DFT results

Formula; Symmetry; System; Theory; Remark; Result
gas-phase dissociative ionization e⁻ + InH(NEtMe) → In(NEtMe)⁺ + H + 2 e⁻; -; -; CCSD(T)//ωB97X-D3(BJ); not checked against measurements; reaction threshold energy from thermochemistry at 0 K 7.93 eV
SiHCl_ad → SiH_ad + Cl_ad on δ-Ni₂Si (100) (Ni-terminated, axes b < a < c); -; -; harmonic transition-state theory on RPBE//rev-vdW-DF2; -; "log10 kf(200 °C) in s⁻¹ 8.6; log10 kf(300 °C) in s⁻¹ 9.3; log10 kf(400 °C) in s⁻¹ 9.8; base-10 logarithm of the per-site reverse rate constant in s⁻¹ at 300 °C and unit coverages 9.4"
an O vacancy in a stack of orthorhombic Hf0.5Zr0.5O2 between TiN(111) electrodes with 5.6 more O per nm²; -; 6.2 Å from the electrode's outer plane at interface 2, in the orthorhombic Hf0.5Zr0.5O2, at a site bonded to 2 Hf + 1 Zr, 6.3×10¹³ per cm²; HSE06; "one site in one model; includes a false magnetism of the electrode"; "charge state of the defect when the electrode sets the Fermi level 0.00 e; Bader electron transfer from the defect to the electrode 0.00; shortest distance d(Zr–Hf) across the vacancy site 3.47 angstrom"
oxidation of Ge(SiH₃)₂(OH)–SiH₃ (SiGe model cluster) at the Ge–Si bond by CH3COOOH(aq); -; 3 further explicit waters, etchant at 1 mol/L, multistep oxidation; ωB97M-V/SMD//B3LYP-D4; this method missed its lab check; "electronic complexation energy (reactant complex minus separated reactants) -39.2 kJ/mol; electronic energy of the intermediate relative to the separated reactants (with the bond whole) -6.8 kJ/mol; electronic energy of the second transition state relative to the separated reactants (Ge-O forms, Ge-Si breaks and O-O breaks) 11.8 kJ/mol; product complex (PC) electronic energy relative to infinitely separated reactants -494.0 kJ/mol"
180° DW on (101̄0) in wurtzite-type Al₀.₅₈₃Lu₀.₄₁₇N; -; the zigzag inversion boundary IDB*, one random arrangement of 216 sites; r2SCAN+rVV10; -; "average aluminum bond length within a domain 1.929 angstrom; average lutetium bond length within a domain 2.200 angstrom; mean Al bond length at the domain wall 1.922 angstrom; mean Lu bond length at the domain wall 2.191 angstrom"
thermal ALD of Rh on the Rh(111) surface from alternating pulses of [RhCl(CO)₂]2 and B₂H₆; -; doses: 10 Pa for 2 s then 100 Pa for 10 s, with 5 s purges; a mean-field microkinetic model on RPBE//rev-vdW-DF2 (worse than guessing on published processes); "this model missed its lab check; the model has no sink for the precursor's carbon, so any that stays limits growth; saturation is unsure, as dense layers rebuild the surface; self-limited growth, with solid Rh5B4 favoured"; net Rh gain per ALD cycle at a substrate temperature of 100 °C 6.6 atoms/nm²
intermetallic TiAl; No. 123; freestanding [001]-oriented nanowire, 0.78 nm in diameter,, indices of the four-atom cell, 12 atoms per repeat, as Al6Ti6; r2SCAN; -; "bond deficit of the ideal cut normalised to the bulk bond count (r_cut = 3.37 Å) 36 %; share of atoms with fewer nearest neighbours than in the bulk (ideal cut) 100 %"
dissociative ionization of gas-phase AsFBr by electron impact to give AsBr⁺ + F + 2e⁻; -; -; B2GP-PLYP-D3(BJ)//ωB97X-D3(BJ); not checked against measurements; reaction threshold energy from thermochemistry at 0 K 12.97 eV
dissociative ionization of gas-phase AlCl₃(NH₃) by electron impact to give AlCl₂(NH₃)⁺ + Cl + 2e⁻; -; -; ωB97M-V//ωB97X-D3(BJ); not checked against measurements; reaction threshold energy from thermochemistry at 0 K 11.45 eV
solid Ni(C12H28NP2Se)2 (C12H28NP2Se has SMILES CC(C)P(N=P([Se-])(C(C)C)C(C)C)C(C)C); -; molecular crystal, space group P21/c, 2 formula units per primitive cell; PBE0-D4//rev-vdW-DF2; the same calculation in rev-vdW-DF2 missed its lab check on differences between like compounds; "electronic sublimation energy (no vibrational corrections) 164.7 kJ/mol; Δ_subH at 298 K 162.1 kJ/mol; dispersion component (D4) of the static energy of sublimation 196.0 kJ/mol"
gallium–rubidium neutral-atom pair in isolation; -; lowest electronic state found, relative to the separate atoms; scalar-relativistic LDA; not checked against measurements; "interaction energy at a separation of 1.2 Å 59.10 eV; interaction energy at a separation of 1.3 Å 40.09 eV; interaction energy at a separation of 1.4 Å 27.39 eV; interaction energy at a separation of 1.5 Å 18.86 eV; interaction energy at a separation of 1.6 Å 13.09 eV; interaction energy at a separation of 1.8 Å 6.366 eV"
IrAl; Pm-3m; free-standing 3.03 nm thick (111) film, 35 atomic layers, both faces Al-terminated, 300 K, current along [1-21]; r2SCAN; not checked against measurements; "ballistic-limit G/W 11.9 G₀/nm; Sharvin conductance per unit area 0.306 ×10¹⁵ S/m²; ratio of ballistic conductance per cross-sectional area to that of the bulk 0.991; CRTA conductivity divided by the bulk value at identical τ 0.806"
corundum (Al₂O₃); -; antimony incorporated on the aluminum sublattice, charge +1, spin 1/2, about C3 symmetry, nucleus: Al with 6 O at 1.84 to 1.98 Å, 3.25 Å from the atom with the most spin, mean of 3 alike; PBEsol on HSE06 geometries; this charge is never the stable one; "²⁷Al CQ 2.47 MHz; site spin magnetisation (Voronoi-cell integration) 0.001 electrons"
clean Si0.75Ge0.25(001)-2×1; -; band of the symmetric Ge-H stretch of GeH3 bonded to Si (one mode per cell) at the reacting site after the step GeH4(g) → GeH3* + H* (at the two atoms of one dimer (bare Si and bare Si)), 2.4 nm² cell; PBEsol; "not checked against measurements; the product may have lower forms"; IR band intensity per simulation cell (electric field along the surface normal) 11 km/mol
Ni(111) slab, initially bare, with Cl surface coverage of 19.2 atoms per square nanometre; -; 0.62 nm² cell; rev-vdW-DF2//r2SCAN+rVV10; "a lower structure may exist; a rebuilt layer, which a real surface needn't reach; its electronic state is in doubt; r2SCAN+rVV10 missed its lab check on level shifts"; "WF 6.41 eV; work function change relative to the unmodified surface 1.06 eV"
C–C scission C2(a) → 2 C(a) on the Ru(101̄1) slab; -; -; rev-vdW-DF2; this method missed its lab check; transition-state energy relative to the adsorbed reactant 0.57 eV
free-standing (010) slab of antipolar orthorhombic (Pbca) HfO₂ with 6 cation layers; -; indexed on a 10.0 × 5.2 × 5.0 Å cell, at -3% biaxial strain, bare; r2SCAN+rVV10; not checked against measurements; "in-plane stress along the 4.89 Å cell edge in the bulk crystal at the same strain (tensile positive) -13.15 GPa; σ22 for bulk material strained to match the film (axis 2 in-plane and perpendicular to the 4.89 Å cell edge, tension positive) -12.05 GPa; magnitude of the in-plane shearing stress parallel to the cell's 4.89 Å side in a bulk crystal under identical strain 0.01 GPa; tensile (+) or compressive (−) surface stress along the cell's 4.89 Å axis 1.79 N/m; τ⊥ (surface stress normal to the 4.89 Å cell edge, tension positive) 1.36 N/m; magnitude of the surface stress fxy (x along the 4.89 Å cell edge) 0.02 N/m"
ferroelectric LiTaO₃; -; fluorine interstitial defect; DD-RSH-CAM; "a lower state may be missing; a further charge may be stable; this method missed its lab check"; lowest stable charge state q -1 e
amorphous oxide with a metal composition of In:Ga:Zn = 3:1:2; -; Zn atom (bonded to 4 O at 1.91 to 2.02 Å), defect-free, quenched sample 5; HSE06 on r2SCAN geometries; "such values missed their lab check; a learned potential made the glass"; ⁶⁷Zn quadrupolar coupling constant C_Q 29.4 MHz
loss of one N atom from adsorbed CH₂N to the surface, forming CH₂* and N*, on Si-terminated TaSi₂(101̄2); -; -; rev-vdW-DF2; "not checked against measurements; the surface itself rearranges"; energy of reaction with all species adsorbed separately -0.51 eV
amorphous oxide with a metal composition of In:Ga:Zn = 1:3:6; -; "O atom (bonded to 1 Ga and 3 Zn; 3.24 Å from the defect) at interstitial H (charge +1; as a hydroxyl; nearest metals Zn at 2.4 Å, Zn at 2.5 Å, Zn at 2.7 Å, Ga at 2.9 Å and In at 2.9 Å)"; r2SCAN; "such values missed their lab check; a learned potential made the glass; the sign means little, as η is near 1"; "¹⁷O quadrupolar coupling constant C_Q 3.62 MHz; electric-field-gradient (EFG) asymmetry η 0.94"
alpha-As2Te3; C2/m; Sb on Te's site, on the 4i site with 3 As neighbours at a mean 2.82 Å, in the growth that favours it most, with chemical potentials relative to the elements of -0.31 eV for Sb and -0.01 eV for Te; r2SCAN+rVV10 with HSE06 band edges; not checked against measurements; "E_f(q = +1, EF = E_VBM) 1.01 eV; E_f(q = -1, EF = E_VBM) 1.15 eV; formation energy for EF in the middle of the band gap 0.77 eV"
gas-phase dissociative electron attachment e⁻ + AlMe(OtBu) → Al(OtBu) + CH3⁻; -; -; r2SCAN-D4//ωB97X-D3(BJ); not checked against measurements; reaction threshold energy from thermochemistry at 0 K 1.61 eV
O vacancy near an interface of the HfO₂/SiO₂/Si(001) stack; -; 2.7 Å into the amorphous HfO2 from interface 2, the first interface of SiO2 with HfO2, at a site bonded to 3 Hf; HSE06; "one site in one model; a lower structure may be missing; this method missed its lab check"; "energy of the +2/+1 charge transition level above the valence-band maximum of silicon 0.68 eV; depth of the (+2/+1) transition level below the Si conduction band edge 0.44 eV; +2/+1 CTL referenced to the VBM of amorphous SiO₂ 4.19 eV; thermodynamic transition level (+2/+1), energy below the conduction band minimum of amorphous SiO₂ 3.29 eV; +2/+1 CTL referenced to the VBM of amorphous HfO₂ 3.87 eV; thermodynamic transition level (+2/+1), energy below the conduction band minimum of amorphous HfO₂ 1.68 eV"